DFT results

* LaScCu2Ni2 (space group P-3m1): GGA-PBEsol calculated E_gap 0.00 eV
* ordered Mg0.5Zn0.5Pb3S3Se (space group Imm2): HSEsol calculated E_gap 0.60 eV
* NiAgCu4Al2 (space group R3m), (11-20) surface, 4.1 Å film: r2SCAN meta-GGA calculated E_gap 0.00 eV
* Sc5Pd4Zn(110) surface (space group P4/mmm), film 9.2 angstroms in thickness: r2SCAN+rVV10 calculated E_gap 0.00 eV
* Ni2Cu (space group I41/amd), (001) surface, 10.5 Å film: HSE06 hybrid DFT calculated E_gap 0.00 eV
* CaMnOS(100) surface (space group Cmc21), film 9.4 angstroms in thickness: DFT-LDA (remark: not the ground state) calculated E_gap 0.55 eV
* V5Mo2(100) surface (space group C2/m), film 4.5 angstroms in thickness: r2SCAN meta-GGA calculated E_gap 0.00 eV
* ScPdGa(11-20) surface (space group P-6m2), film 13.1 angstroms in thickness: HSE06 hybrid DFT calculated E_gap 0.00 eV